Simulation summary

a Si vacancy near the interface of pseudomorphic Ge on Si(001), 0.7 Å into the Si from interface 1, at a site bonded to 2 Ge + 2 Si / HSE06 (remark: one site in one model; one charge is only metastable; a nearby site is lower; a lower state of another sort isn't counted; this method missed its lab check) / defect level for the vertical transition from charge 0 to -1, measured from the germanium valence band edge 0.01 eV / lattice relaxation energy following the vertical 0 → -1 transition 0.16 eV / defect level for the vertical transition from charge -1 to 0, measured from the germanium valence band edge -0.27 eV / lattice relaxation energy following the vertical -1 → 0 transition 0.11 eV / configuration-coordinate difference ΔQ between the 0 and -1 charge states 2.7 amu^½ Å
interstitial O near the Ge(001)/HfO$_{2}$ interface, 1.1 Å into the Ge from interface 1, the upper (001) face of Ge against HfO2, bonded to 2 Ge at charge +2, bonded to 1 Ge + 1 Hf at charge -2 / HSE06 (remark: one site in one model; one charge is only metastable; includes a wider rearrangement of the stack; not converged with the cell's size; this method missed its lab check; includes rebonding) / defect level for the vertical transition from charge +1 to +2, measured from the germanium valence band edge -0.20 eV / lattice relaxation energy following the vertical +1 → +2 transition 0.97 eV / configuration-coordinate difference ΔQ between the +2 and +1 charge states 19.4 amu^½ Å
Ge vacancy near the SiO$_{2}$/Ge(001) interface, Ge side of interface 1, 2.0 Å in, site bound to 4 Ge / HSE06 (remark: one site in one model; one charge is only metastable; not converged with the cell's size; this method missed its lab check) / defect level for the vertical transition from charge -4 to -3, measured from the germanium valence band edge 1.14 eV / lattice relaxation energy following the vertical -4 → -3 transition 0.02 eV / configuration-coordinate difference ΔQ between the -3 and -4 charge states 3.2 amu^½ Å
Ge vacancy near the Al$_{2}$O$_{3}$/Ge(001) interface, site coordinated to 4 Ge in the Ge layer, 7.6 Å below its upper (001) interface with Al$_{2}$O$_{3}$ (interface 1) / HSE06 (remark: one site in one model; not converged with the cell's size; this method missed its lab check) / defect level for the vertical transition from charge -1 to -2, measured from the germanium valence band edge 0.27 eV / lattice relaxation energy following the vertical -1 → -2 transition 0.16 eV / defect level for the vertical transition from charge -2 to -1, measured from the germanium valence band edge -0.05 eV / lattice relaxation energy following the vertical -2 → -1 transition 0.16 eV / configuration-coordinate difference ΔQ between the -1 and -2 charge states 4.0 amu^½ Å